* Si3Ge3N8 [Pm], neutral Si vacancy (site 3 of 3), 28-atom cell, from the pure elements: PET-OMat-S (machine-learned potential) defect formation enthalpy ΔH_f 11.1 eV